Simulation summary

compound  space group  case  method  computed E_gap [eV]
HfMn3P2  I4mm  on the lattice of HfTi3P2  DFT-HSE06  0.00